Calculated properties

Formula & Space group & Theory & Remark & Result \\
\hline
Al₂GaP₂As & Cm & PET-OMat-S (machine-learned potential) & - & isotropic shear modulus μ (Hill approximation) 44.15 GPa; Young's modulus E in the Hill approximation 110.3 GPa; ν_H 0.249; empirically estimated Vickers hardness 6.667 GPa; polycrystalline longitudinal sound velocity 6.317 km s⁻¹; v_t (polycrystal) 3.650 km s⁻¹ \\
ordered GaP₀.₅As₀.₂₅Sb₀.₂₅ & P4̄2m & PBEsol & - & isotropic shear modulus μ (Hill approximation) 43.05 GPa; Young's modulus E in the Hill approximation 107.3 GPa; elastic modulus C11 111.9 GPa; elastic modulus C12 50.38 GPa; elastic modulus C13 49.96 GPa \\
W₂MoO₉ & Cmmm & PET-MAD-S 1.6 (machine-learned potential) & - & isotropic shear modulus μ (Hill approximation) 111.0 GPa; Young's modulus E in the Hill approximation 272.7 GPa \\
ordered NiSi₀.₇₅Ge₀.₂₅ & Pm & GFN1-xTB (tight binding) & doubtful: it relaxed to a cell whose proportions differ from the given one's by over 8% & isotropic shear modulus μ (Hill approximation) 24.05 GPa; Young's modulus E in the Hill approximation 66.30 GPa; ν_H 0.379; polycrystalline longitudinal sound velocity 4.572 km s⁻¹; v_t (polycrystal) 2.022 km s⁻¹; Debye temperature from elastic wave velocities 283.1 K \\
CoPd₂Si₆ & I4/mmm & PET-OMat-S (machine-learned potential) & - & isotropic shear modulus μ (Hill approximation) 29.93 GPa; Young's modulus E in the Hill approximation 83.32 GPa; elastic modulus C11 187.8 GPa; elastic modulus C12 78.91 GPa; elastic modulus C13 115.1 GPa; elastic modulus C33 166.2 GPa \\
ordered FeGe₀.₂₅Si₀.₇₅ & R3 & MACE-MPA-0 (machine-learned potential) & - & isotropic shear modulus μ (Hill approximation) 117.2 GPa; Young's modulus E in the Hill approximation 286.6 GPa; elastic modulus C11 331.3 GPa; elastic modulus C12 103.0 GPa; elastic modulus C13 91.35 GPa; elastic modulus C33 318.9 GPa \\
BaPbO₂ & R3̄m & MACE-MPA-0 (machine-learned potential) & - & isotropic shear modulus μ (Hill approximation) 8.46 GPa; Young's modulus E in the Hill approximation 23.66 GPa; elastic modulus C11 47.88 GPa; elastic modulus C12 22.59 GPa; elastic modulus C13 28.84 GPa; elastic modulus C33 126.7 GPa \\
In₄Ga₂PSb₅ & P3m1 & PET-OMAD-S (machine-learned potential) & - & isotropic shear modulus μ (Hill approximation) 21.57 GPa; Young's modulus E in the Hill approximation 55.85 GPa; elastic modulus C11 73.16 GPa; elastic modulus C12 32.80 GPa; elastic modulus C13 25.27 GPa; elastic modulus C33 95.68 GPa \\